First-principles data

Crystal, System, Functional, Remark, Result
an N vacancy near the interface of Al2O3 on GaN(0001), "6.2 Å into the GaN from interface 2, the N face, (000-1), of GaN against Al2O3, at a site bonded to 4 Ga", HISS, one site in one model; a metastable level in HSE06; the same calculation in HSE06 missed its lab check, defect transition level (+3/+2) above EV of GaN 0.81 eV; defect transition level (+2/+1) above EV of GaN 0.76 eV
interstitial hydrogen near the interfaces of SiO₂ with the two polar faces of GaN, "N-face (0001̄) GaN against a-SiO₂, interface 2, 3.6 Å into the amorphous side, neighbours 1 O (charge +1) or 1 Ga (charge -1)", HISS, one site in one model; includes a wider rearrangement of the stack; the same calculation in HSE06 missed its lab check, defect transition level (+1/-1) above EV of GaN 3.50 eV